Formula & Space group & System & Method & Result \\
\hline
Pb$_{4}$SrTe$_{5}$ & R$\bar{3}$m, no. 166 & +1.6% biaxial strain in the (0001) plane & hybrid DFT (HSE06) & theoretical band gap 1.46 eV \\
BaPdS2 & Cmcm & -2% biaxial strain in the (001) plane & SevenNet-0 (machine-learned potential) & energy relative to the unstrained cell 5.045 meV/atom; mean in-plane stress, positive in tension -1.637 GPa \\
ordered In$_{0.25}$Al$_{0.75}$P & Amm2, no. 38 & -2% biaxial strain in the (100) plane & hybrid DFT (HSE06) & theoretical smallest direct gap 2.123 eV \\
C$_{4}$H$_{5}$BrClN$_{3}$ & P$\bar{1}$, no. 2 & at 0.5 GPa & HISS & mean electron mass 3.18 m_e \\